First-principles data

Compound  Symmetry  Theory  Result
TaMoS4  #35  HSE  theoretical E_g (direct) 0.75 eV
Sr4Zr3TiO12  #2  r²SCAN + SOC  spin splitting ΔE_VB 0.00 meV; valence-band spin-splitting strength α_v 0.00 eV Å; conduction-band spin splitting 0.00 meV; CB spin-splitting coefficient α 0.00 eV Å
ordered Mg0.5Cd0.5Te  #6  r²SCAN+rVV10  linear pressure coefficient of E_g 93.7 meV/GPa; theoretical hydrostatic deformation potential of the gap (dE_g/dlnV) -2.12 eV; theoretical hydrostatic deformation potential of the lowest direct gap (dE/d ln V) -2.12 eV; incompressibility K 22.7 GPa
Mn2FeZn  #25  r²SCAN  cell volume per atom 13.3 Å^3/atom
YAc2MoO6  P21/c  HSE  theoretical E_g (direct) 3.27 eV
Pt12Ga3Sn  P4/mmm  r²SCAN  C11 327 GPa; C12 192 GPa; C13 188 GPa; C33 329 GPa; C44 93.7 GPa; C66 96.3 GPa
K3NaV2Cl9  #12  r²SCAN+U+rVV10  hole effective mass along a direction 17° from [101] 3.4 m0; hole effective mass along the b axis 23 m0
CdFeSn(PO4)3  R3c  r²SCAN+U  distance to the convex hull 0.0 meV per atom; ρ_calc 4.06 g/cm³; heat of formation with spin-orbit effects included -2.233 eV atom⁻¹